DFT results

rhombohedral NaInS₂ (#166), carriers: holes; HSE06; HSE06 hole effective mass along the lightest direction 0.65 m₀; HSE06-calculated hole mass mh along the highest-mass direction 5.01 m₀; density of states effective mass of holes calculated with the HSE06 hybrid functional 5.02 m₀; assured hole density-of-states effective mass (HSE06) 5.02 m₀; p-type Fermi surface complexity factor calculated with the HSE06 hybrid functional 12.8; assured Nv*K* for holes (HSE06) 12.8
rhombohedral YO (#166); r²SCAN; E_form -3.14 eV per atom
MnP-type MoAs, (1 0 1) slab; r²SCAN; vacuum work function 4.68 eV
monoclinic Ca₄Ni₃(CN)₂C (#12), interstitial As atom (Asᵢ); r²SCAN; binding energy for single-As insertion -0.86 eV; effective volume of one added arsenic atom 16.2 Å^3; change in total magnetization of the cell upon insertion of one As atom 0.00 μ_B